First-principles data

Crystal, Case, Theory, Remark, Result
the reaction Hdmpd* → dmpd* + H* on Ru(10-15), "Hdmpd: 2,4-dimethyl-1,3-pentadiene, dmpd: 2,4-dimethylpentadienyl", rev-vdW-DF2, -, "breaking C-H bond distance at the TS 1.53 Å; imaginary frequency of the transition state (magnitude, rigid slab) 649 cm^-1; Bader charge on the adsorbate in the transition state (net) -0.39 e; ZPE difference between transition state and initial state -0.13 eV"
reaction Rh(EtCp)(cod)* → Rh(cyclo[C(CHCH3)CHCHCHCH])(cod)* + H* on Rh(111), "cod: 1,5-cyclooctadiene", rev-vdW-DF2, -, "breaking C-H bond distance at the TS 1.43 Å; imaginary frequency of the transition state (magnitude, rigid slab) 786 cm^-1; Bader charge on the adsorbate in the transition state (net) 0.14 e; ZPE difference between transition state and initial state -0.15 eV"
reaction PhMe* + O* → cyclo[C(CH2)CHCHCHCHCH]* + OH* on Mo(110), -, rev-vdW-DF2, -, "breaking C-H bond distance at the TS 1.46 Å; d(H–O) at the transition state for the incipient bond 1.20 Å; imaginary frequency of the transition state (magnitude, rigid slab) 1248 cm^-1; Bader charge on the adsorbate in the transition state (net) -1.88 e; ZPE difference between transition state and initial state -0.13 eV"
cyclo[CCCH2CH2CCHCH2CH2](ads) + O(ads) → cyclo[CCCH2CH2CCCH2CH2](ads) + OH(ads) on Ir(211), -, rev-vdW-DF2, a much lower path may exist, "breaking C-H bond distance at the TS 1.47 Å; d(H–O) at the transition state for the incipient bond 1.17 Å; imaginary frequency of the transition state (magnitude, rigid slab) 1284 cm^-1; Bader charge on the adsorbate in the transition state (net) -0.98 e; ZPE difference between transition state and initial state -0.15 eV"